| Compound | Symmetry | Case | Method | Remark | Result |
|---|---|---|---|---|---|
| beta-gallium oxide | - | (S_O + N_O) complex, charge 0, spin 1/2, on the O site with 3 Ga at a mean 1.91 Å and the O site with 3 Ga at a mean 1.87 Å, about C1 symmetry, nucleus: O with 3 Ga at 1.85 to 1.97 Å, 2.64 Å from the atom with the most spin | PBEsol on HSE06 geometries | this charge is never the stable one | ¹⁷O hyperfine coupling (Axx + Ayy + Azz)/3 -19.1 MHz; ¹⁷O anisotropic HFCC A_aniso (A∥ = A_iso + 2A_aniso) -14.8 MHz; quadrupolar coupling constant χ of oxygen-17 4.85 MHz; integrated spin magnetization in the atom's Voronoi volume 0.090 electrons |
| α-Al2O3 | R-3c | Ru on Al's site, charge +2, spin 3/2, about C3 symmetry, nucleus: O with 1 Ru at 1.89 Å and 3 Al at 1.91 to 2.06 Å, 1.89 Å from the atom with the most spin, mean of 3 alike | r2SCAN on HSE06 geometries | in a test radical the isotropic part was over 25% off the all-electron value | ¹⁷O hyperfine coupling (Axx + Ayy + Azz)/3 -9.12 MHz; ¹⁷O anisotropic HFCC A_aniso (A∥ = A_iso + 2A_aniso) 5.57 MHz |
| m-zirconia | - | (Sc_Zr + N_O) complex, charge +1, spin 1/2, on the O site with 3 Zr at a mean 2.09 Å, about C1 symmetry, nucleus: O with 1 N at 1.38 Å, 1 Sc at 2.27 Å and 2 Zr at 2.28 Å, 1.38 Å from the atom with the most spin | DD-PBE0 on HSE06 geometries | - | ¹⁷O hyperfine coupling (Axx + Ayy + Azz)/3 -11.0 MHz; ¹⁷O anisotropic HFCC A_aniso (A∥ = A_iso + 2A_aniso) -22.2 MHz; quadrupolar coupling constant χ of oxygen-17 -11.5 MHz; integrated spin magnetization in the atom's Voronoi volume 0.122 electrons |
| baddeleyite-type hafnium oxide | - | (Li_i + La_Hf) complex, charge +1, spin 1/2, about C1 symmetry, nucleus: O with 1 Li at 2.02 Å, 2 Hf at 2.03 to 2.11 Å, 1 O at 2.13 Å and 1 La at 2.45 Å, 2.13 Å from the atom with the most spin | DD-PBE0 on HSE06 geometries | - | ¹⁷O hyperfine coupling (Axx + Ayy + Azz)/3 -54.1 MHz; ¹⁷O anisotropic HFCC A_aniso (A∥ = A_iso + 2A_aniso) -61.4 MHz; quadrupolar coupling constant χ of oxygen-17 -5.47 MHz; integrated spin magnetization in the atom's Voronoi volume 0.366 electrons |
| antiferrodistortive strontium titanate | - | Ir_Ti center, charge 0, spin 1/2, about C1 symmetry, nucleus: O with 2 Ti at 1.88 to 2.03 Å and 2 Sr at 2.67 to 2.69 Å, 4.44 Å from the atom with the most spin | PBEsol on HSE06 geometries | some of the distortion may be the host's own | ¹⁷O hyperfine coupling (Axx + Ayy + Azz)/3 -0.70 MHz; ¹⁷O anisotropic HFCC A_aniso (A∥ = A_iso + 2A_aniso) -2.03 MHz; quadrupolar coupling constant χ of oxygen-17 -0.42 MHz; integrated spin magnetization in the atom's Voronoi volume 0.013 electrons |
| HfZrO4 | Pc | Al on Hf's site next to Al on Hf's site, polar orthorhombic phase, Hf and Zr in alternate (001) planes, charge -1, spin 1/2, about C1 symmetry, nucleus: O with 1 Al at 1.86 Å, 1 Zr at 2.17 Å and 1 Hf at 2.26 Å, 2.86 Å from the atom with the most spin | PBEsol on HSE06 geometries | this charge is never the stable one | ¹⁷O hyperfine coupling (Axx + Ayy + Azz)/3 -4.95 MHz; ¹⁷O anisotropic HFCC A_aniso (A∥ = A_iso + 2A_aniso) -8.35 MHz; quadrupolar coupling constant χ of oxygen-17 2.08 MHz; integrated spin magnetization in the atom's Voronoi volume 0.052 electrons |
| cubic yttrium oxide | Ia-3, No. 206 | (Ge_Y + Ca_Y) complex, charge +2, spin 1, on the Y site with 6 O at a mean 2.28 Å and the Y site with 6 O at a mean 2.28 Å, about C1 symmetry, nucleus: O with 4 Y at 2.20 to 2.36 Å, 2.76 Å from the atom with the most spin | r2SCAN on HSE06 geometries | in a test radical the isotropic part was over 25% off the all-electron value | ¹⁷O hyperfine coupling (Axx + Ayy + Azz)/3 -9.08 MHz; ¹⁷O anisotropic HFCC A_aniso (A∥ = A_iso + 2A_aniso) -7.68 MHz |
| magnesium oxide (MgO) | Fm-3m, No. 225 | (V_Mg + F_O) complex, charge +2, spin 3/2, about C2v symmetry, nucleus: O with 6 Mg at 2.04 to 2.14 Å, 2.95 Å from the atom with the most spin, mean of 2 alike | DD-PBE0 on HSE06 geometries | HSE06, which gave the structure, may spread the hole too far | ¹⁷O hyperfine coupling (Axx + Ayy + Azz)/3 -0.70 MHz; ¹⁷O anisotropic HFCC A_aniso (A∥ = A_iso + 2A_aniso) -1.48 MHz; quadrupolar coupling constant χ of oxygen-17 -0.65 MHz; integrated spin magnetization in the atom's Voronoi volume 0.023 electrons |
| alpha-quartz silica | - | (Sn_Si + As_Si) complex, charge 0, spin 1/2, about C1 symmetry, nucleus: O with 1 Si at 1.62 Å and 1 As at 1.79 Å, 1.79 Å from the atom with the most spin | PBEsol on HSE06 geometries | this charge is never the stable one | ¹⁷O hyperfine coupling (Axx + Ayy + Azz)/3 -136 MHz; ¹⁷O anisotropic HFCC A_aniso (A∥ = A_iso + 2A_aniso) -30.9 MHz; quadrupolar coupling constant χ of oxygen-17 -6.11 MHz; integrated spin magnetization in the atom's Voronoi volume 0.190 electrons |